DFT results

AM05 predicts that Ni4Au3 [No. 12] (ferromagnetic (010) planes stacked antiferromagnetically) has an average DOS within approximately ±0.4 eV of the Fermi level of 1.987 states/eV per atom and a highest spin moment of any atom of 0.005 μ_B.

r2SCAN meta-GGA predicts that Bi2FeCoO8 [No. 65] ((100) in-plane biaxial strain of +0.75%) has an average DOS within approximately ±0.4 eV of the Fermi level of 0.214 states/eV per atom, a spin polarization near the Fermi level of -13.42 %, a highest spin moment of any atom of 2.181 μ_B, an E(ε) − E(0) of 1.230 meV per atom and a mean in-plane normal stress in the tension-positive convention of 2.644 GPa.

HISS predicts that SnSc3P2 [No. 194] has an elastic stiffness constant C33 of 173.2 GPa, an elastic stiffness constant C44 of 71.15 GPa, an isotropic Poisson ratio (VRH) of 0.225, an isotropic aggregate V_P of 6.399 km s⁻¹, an isotropic aggregate V_S of 3.813 km s⁻¹ and a Debye temperature from elastic constants of 458.4 K.

HSE06 hybrid DFT predicts that Mo2AgLuO8 [No. 164] (15 GPa) has a relative volume change of -17.27 %.

HSE03 gives GaCrCo2O6 [No. 146] ((0001) in-plane biaxial strain of +1.6%) a highest spin moment of any atom of 2.828 μ_B and a median energy of optical transitions of 4.343 eV.

HSE06 hybrid DFT predicts that HfAc2N2S2 [No. 139] (uniaxial strain ε = +1.5% along [001]) has a theoretical E_g (direct) of 2.029 eV, a harmonic mean of the directional hole effective masses of 0.376 m0, an E(ε) − E(0) of 1.890 meV per atom and a σ (uniaxial, tension positive) of 2.035 GPa.

vdW-DF gives YGaI2Cl2 [P-1] (+1% biaxial strain in the (001) plane) a harmonic mean of the directional hole effective masses of 0.794 m0.

MGGAC gives FeNi3S4 [P-43m] (remark: doubtful) a net spin moment of 0.0 μ_B/atom.

rVV10 gives C6H12N4O8Ge [No. 2] (remark: without LO-TO splitting) a highest-frequency Γ mode without LO–TO splitting of 3227 1/cm.

optB88-vdW gives ordered Ta0.25Nb0.75S2 [No. 44] (3 GPa) an average DOS within approximately ±0.4 eV of the Fermi level of 0.686 states/eV per atom.

vdW-DF-cx gives LaOBr [P4/nmm] a harmonic mean of the directional hole effective masses of 0.720 m0.

DFT (PBEsol) gives K3TaSeTe3 [Cm] (Cm order with 50% unlike pairs) a volume of 36 A^3/atom.